Task: estimate the PET-MAD-S 1.6 (machine-learned potential) result for Au7Cd3 (space group C2/m).
Answer: formation energy from the elements -0.15 eV/atom

Task: estimate the r2SCAN result for Ti₄Mo (space group I4/m, tetragonal).
Answer: density of states within about 0.2 eV of the Fermi energy 1.491 states/eV per atom

Q: What does HSE06 give for Zn substituting for Au in Sc3CoAu2 (space group P4/mmm) (12.5% Zn) (remark: doubtful)?
A: The net spin magnetisation per cell is 2.352 μB.

Q: What does PBEsol give for famatinite-type Cu₃AsSe₄ (remark: doubtful: the average over energy may be far from the value at the Fermi level itself, and can even change the other way)?
A: The density of states within about 0.4 eV of the Fermi energy is 0.393 states/eV per atom.

Q: What does TPSS give for Sr2PtPd3Ga4 (space group P-4m2)?
A: The density of states within about 0.4 eV of the Fermi energy is 0.509 states/eV per atom.

Task: estimate the HSE06 result for the TiIr₂Ga (100) surface (space group I4/mmm, tetragonal) (6.1 Å slab).
Answer: density of states within about 0.2 eV of the Fermi energy 0.634 states/eV per atom

Q: What does HISS give for the Ti₄AlGeN₂ (11-20) surface (space group P-6m2, hexagonal) (4.5 Å slab) (remark: doubtful: it includes the strain energy of another functional's geometry)?
A: The surface energy γ is 2.20 J/m2.

Task: estimate the HSE06 result for Mn substituting for Mo in MoAl5 (space group P6322) (1 in 6).
Answer: substitution energy 3.02 eV

Q: What does vdW-DF3-opt2 give for ScCuGe (space group P-62m, hexagonal)?
A: The density of states within about 0.4 eV of the Fermi energy is 0.231 states/eV per atom.

Task: estimate the PBEsol result for PtCu (space group Pmc2₁, orthorhombic).
Answer: density of states within about 0.4 eV of the Fermi energy 0.712 states/eV per atom

Q: What does HSE06 give for Ti3Te4 (space group C2/m)?
A: The calculated bandgap is 0.00 eV.

Q: What does PBEsol give for a neutral Al self-interstitial in Ga₆Al₂NP₇ (space group Cm, monoclinic) (48-atom supercell, referenced to the pure elements)?
A: The formation enthalpy is 3.23 eV.

Task: estimate the PBEsol result for a neutral La antisite on the Zn site (14-fold site) in La₄PtZn₃ (space group P4/mmm, tetragonal) (32-atom supercell, referenced to the pure elements).
Answer: formation enthalpy 0.97 eV

Task: estimate the LDA result for Ba₂Pd₆SnP (space group R-3m, rhombohedral) (remark: doubtful: the average over energy may be far from the value at the Fermi level itself, and can even change the other way).
Answer: density of states within about 0.4 eV of the Fermi energy 0.392 states/eV per atom

Q: What does PET-OMat-S (machine-learned potential) give for the CoGa₃ (100) surface (space group P4₂/mnm, tetragonal) (12.4 Å slab)?
A: The surface energy γ is 1.40 J/m2.

Q: What does r2SCAN+rVV10 give for SnSb2TeSe3 (space group P1)?
A: The formation energy from the elements is -0.29 eV/atom.

Task: estimate the vdW-DF3-opt1 result for the (11-20) surface of ZnHfN2 (space group R-3m) (5.0 Å film).
Answer: electron affinity χ 3.15 eV

Task: estimate the HSE06 result for the VCr₃ (001) surface (space group Cmcm, orthorhombic) (6.0 Å slab).
Answer: workfunction 4.93 eV

Task: estimate the LDA result for the FeIn₂Se₄ (101) surface (space group I-42m, tetragonal) (5.1 Å slab).
Answer: magnetic moment 0.57 Bohr magnetons per atom

Task: estimate the r2SCAN result for Nb₁₀CuRh (space group C2/m, monoclinic).
Answer: density of states within about 0.4 eV of the Fermi energy 0.926 states/eV per atom, VRH shear modulus G 54.37 GPa, E_VRH 148.5 GPa, Hill-averaged Poisson ratio 0.366, polycrystalline longitudinal elastic wave velocity vl 5.384 km/s and speed of sound (shear waves, polycrystal) 2.478 km/s

Task: estimate the AM05 result for Au incorporated on the Sn sublattice (next to 3 S and 3 Se) in Pb₃Sn₃S₄Se₂ (space group P-1, triclinic) (1 out of 9) (remark: doubtful: it includes the strain energy of another functional's geometry).
Answer: substitution energy 1.38 eV

Task: estimate the HSE06+D3 result for a nanosheet of Ca₂CdI₆ (space group P-31m, trigonal) (N = 4 layers) (remark: doubtful: the cell may not be fully relaxed).
Answer: calculated bandgap 3.60 eV

Task: estimate the LDA result for a neutral missing Cl atom in CaInClBr₂ (space group Cmcm, orthorhombic) (30-atom supercell, referenced to the pure elements) (remark: doubtful: it includes the strain energy of another functional's geometry).
Answer: formation enthalpy 4.16 eV

Q: What does HSE06 give for CuAg₃Zn₂Zr₂Se₈ (space group C2, monoclinic)?
A: The calculated bandgap is 1.75 eV.